DFT results

Task: estimate the r²SCAN result for MnHgF6 [R-3, rhombohedral].
Answer: largest spin moment on one atom 2.575 μB